[GGA-PBEsol] cupric tungstate (P21/c), W-site Nb, substituted fraction x = 1/4 (remark: not the ground state; doubtful: the moment doesn't fit the electron count, so bands are partly filled on this k-mesh): density of states N(E) averaged over approximately E_F ± 0.4 eV = 0.345 states/eV per atom, spin polarization P close to the Fermi level = 2.22 %, net spin magnetization integrated over the cell = 2.657 Bohr magnetons, highest spin moment of any atom = 0.495 Bohr magnetons
[GGA-PBEsol] Hf1 Pd9 Sn2 (P4/mmm), Sn-site Bi, substituted fraction x = 1/4: density of states N(E) averaged over approximately E_F ± 0.4 eV = 0.256 states/eV per atom
[TPSS] Nb2Pt2S7Br (Cm), close pair (remark: doubtful: the average over energy may be far from the value at the Fermi level itself, and can even change the other way): density of states N(E) averaged over approximately E_F ± 0.4 eV = 0.386 states/eV per atom
[HSE] Pd1 Rh3 Y4 (P4/mmm), Rh-site Ni (site 3 of 3), substituted fraction x = 1/12: density of states N(E) averaged over approximately E_F ± 0.4 eV = 0.454 states/eV per atom
[GGA-PBEsol] Co2 Ir1 Ti3 (P4/mmm), Co-site Pt, substituted fraction x = 1/8 (remark: doubtful): density of states N(E) averaged over approximately E_F ± 0.4 eV = 1.019 states/eV per atom, spin polarization P close to the Fermi level = 2.15 %, net spin magnetization integrated over the cell = 0.748 Bohr magnetons, highest spin moment of any atom = 0.826 Bohr magnetons
[r²SCAN] RuNi2Cu (Cm), Ag substituting for Cu, 1 in 9: density of states N(E) averaged over approximately E_F ± 0.4 eV = 1.107 states/eV per atom, spin polarization P close to the Fermi level = -29.77 %, highest spin moment of any atom = 0.798 Bohr magnetons
[HSE12] NbRu2Al (Fm-3m), Cr substituting for Al, 1 in 8: density of states N(E) averaged over approximately E_F ± 0.4 eV = 0.127 states/eV per atom, spin polarization P close to the Fermi level = 86.71 %, net spin magnetization integrated over the cell = 2.992 Bohr magnetons, highest spin moment of any atom = 3.301 Bohr magnetons
[GFN1-xTB (tight binding)] C1 Ge7 Si8 (Pm), Si-site Al (site 3 of 8), substituted fraction x = 1/16: density of states N(E) averaged over approximately E_F ± 0.4 eV = 0.225 states/eV per atom